Calculated properties

Q: What does TASK give for an O vacancy near the interface of monoclinic HfO2(001) on amorphous SiO2 (2.5 Å into the monoclinic HfO2 from interface 1) (remark: one site in one model; a metastable level in HSE06; the same calculation in HSE06 missed its lab check)?
A: The thermodynamic transition level ε(+2/+1) referenced to the valence band maximum of monoclinic HfO$_2$ is 3.42 eV and the thermodynamic transition level ε(+1/0) referenced to the valence band maximum of monoclinic HfO$_2$ is 3.27 eV.